Simulation summary

Au5Ge3F (space group P1) | DFT-r2SCAN | density: 11.96 g/cm³ | energy above competing phases: 40 meV/atom | cohesive energy: 3.62 eV/atom | states at Fermi level: 0.16 per eV per atom
rhombohedral LiSr3RuO6 (space group R-3c, No. 167) | DFT-r2SCAN | shear modulus: 57 GPa | Young's modulus: 144 GPa
tetragonal Pr4Mn8GeSi3C4 (space group P4mm, No. 99) | DFT-r2SCAN | density: 5.74 g/cm³ | energy above competing phases: 187 meV/atom | states at Fermi level: 0.48 per eV per atom
MnAu6Zn (space group Cmce) | DFT-r2SCAN (remark: the magnetic order is undecided) | largest atomic moment: 4.32 μB | magnetisation: 0.38 T | size of the spin polarisation at Fermi level: 3 % | lead of parallel spins over the best other order: 0.0 meV per magnetic atom
NbWCo2 (space group P-1) | DFT-r2SCAN (remark: the magnetic order is undecided) | largest atomic moment: 1.98 μB | magnetisation: 0.75 T | size of the spin polarisation at Fermi level: 21 % | lead of parallel spins over the best other order: 0.0 meV per magnetic atom
orthorhombic CoAg6Sn (space group Pmmn, No. 59) | DFT-r2SCAN | volume: 17.7 Å³/atom
triclinic Cr2InSi (space group P-1, No. 2) | DFT-r2SCAN | density: 6.47 g/cm³ | energy above competing phases: 89 meV/atom | cohesive energy: 3.57 eV/atom | states at Fermi level: 0.50 per eV per atom
orthorhombic Ga2SiN3 (space group Pmn21, No. 31) | DFT-r2SCAN | density: 4.99 g/cm³ | energy above competing phases: 121 meV/atom | cohesive energy: 4.86 eV/atom
monoclinic SrCuIn5 (space group Cm, No. 8) | DFT-r2SCAN | volume: 25.6 Å³/atom
monoclinic Fe4Ti3O12 (space group C2/m, No. 12) | r2SCAN+U | density: 4.36 g/cm³ | energy above competing phases: 41 meV/atom
orthorhombic CsPt2Ge2 (space group Fmmm, No. 69) | DFT-r2SCAN | density: 8.42 g/cm³ | energy above competing phases: -42 meV/atom | cohesive energy: 4.46 eV/atom | states at Fermi level: 0.24 per eV per atom
orthorhombic Cu4MgO3 (space group Pmm2, No. 25) | DFT-r2SCAN (remark: the magnetic order is undecided) | largest atomic moment: 0.60 μB | magnetisation: 0.01 T | size of the spin polarisation at Fermi level: 1 % | lead of parallel spins over the best other order: -29 meV per magnetic atom